Ce₃In₄Ge (space group No. 140) was studied in r2SCAN+rVV10 (remark: the magnetic order is undecided), where its magnetic moment per atom equals 0.12 μB per atom.

Within r2SCAN meta-GGA, Ca₆SnO₈ (space group No. 225) is found to have a D_calc of 3.75 g/cm^3, an E_hull (compound itself excluded from the hull) of 14 meV per atom and a cohesive energy E_c of 5.54 eV per atom.

Y₁₇Zr₆TiO₃₆ (space group No. 1) was studied in r2SCAN meta-GGA, where its formation energy from the elements equals -3.66 eV per atom.

Within r2SCAN meta-GGA, Zr₆TlAl (space group No. 123) is found to have a B_0 of 102 GPa.

YTaGeH(001) surface (space group No. 129) was studied in r2SCAN+rVV10, where its surface formation energy equals 1.62 J/m2.

CaPd₃P₁₆F₄₈ (space group No. 160) was studied in r2SCAN+rVV10, where its D_calc equals 2.66 g/cm^3, its E_hull (compound itself excluded from the hull) equals 137 meV per atom and its cohesive energy E_c equals 4.11 eV per atom.

Within HSE06, as a correction to r2SCAN, Hg₃Mo₂O₉(001) surface (space group No. 11) (remark: from the mean of two unlike faces) is found to have an electron affinity χ calculated with HSE06 of 3.42 eV and an ionization potential from the HSE06 hybrid functional of 7.10 eV.

Within r2SCAN meta-GGA, Y₃Ni₃Cu (space group No. 63) is found to have a B_0 of 94 GPa.